Calculated properties

* Ge(110) covered by LaGaO$_3$(100): r2SCAN+rVV10 work of separation W$_{sep}$ 1.49 J/m², shortest distance across the interface 1.95 Å, dipole potential step across the interface -2.02 eV
* Zr(0001) deposited on Li$_2$O(110): r2SCAN+rVV10 (remark: this method failed a lab check: a work of adhesion's change between two substrates) work of separation W$_{sep}$ 1.78 J/m², min(W$_{sep}$, 2γ_metal) 1.78 J/m², Young–Dupré contact angle 95.2 °
* Mo0.25W0.75Te2 on ZrS2: r2SCAN+rVV10 with HSE06 band edges (remark: unreliable, as it has next to no gap; this method failed a lab check: barrier for holes) band offset VBM(ZrS$_2$) − VBM(Mo$_{0.25}$W$_{0.75}$Te$_2$) -1.93 eV
* V$_5$Si$_3$(110) covered by Rh$_2$P(110): r2SCAN+rVV10 work of separation W$_{sep}$ 4.10 J/m², shortest distance across the interface 2.34 Å, Φ(Rh$_2$P) − Φ(V$_5$Si$_3$) 0.736 eV
* interface of KTaO$_3$ with SrTiO$_3$, (001) orientation, at the in-plane lattice constant of KTaO$_3$: a dielectric-dependent hybrid with spin–orbit coupling (remark: this method failed a lab check: barrier for electrons) band offset CBM(SrTiO$_3$) − CBM(KTaO$_3$) -0.00169 eV
* Fm-3m MgSe(100) on P-3m1 CaMg2Sb2(0001): r2SCAN+rVV10 work of separation W$_{sep}$ 0.708 J/m², shortest distance across the interface 2.63 Å, dipole potential step across the interface -0.245 eV
* La$_3$Cu$_4$Si$_4$ (space group Immm): r2SCAN bulk elastic modulus 97 GPa
* Zn$_2$V$_2$O$_7$(110) covered by Ag$_2$F(01-11): r2SCAN+rVV10 (remark: this method failed a lab check: work of separation) work of separation W$_{sep}$ 0.934 J/m²
* Mg$_2$Si(111) covered by YCo$_5$(0001): r2SCAN+rVV10 (remark: this method failed a lab check: work of separation) work of separation W$_{sep}$ 2.42 J/m²
* BiAsO4 (space group P21/c): HSE06 calculated minimum direct band gap 4.95 eV, calculated fundamental gap including spin–orbit effects 4.31 eV
* Si(111) covered by ZrS$_2$(0001), coincidence cell 3: r2SCAN+rVV10 shortest distance across the interface 2.22 Å
* trigonal SiO$_2$(01-11) covered by XeF$_2$(211), coincidence cell 2: r2SCAN+rVV10 shortest distance across the interface 1.58 Å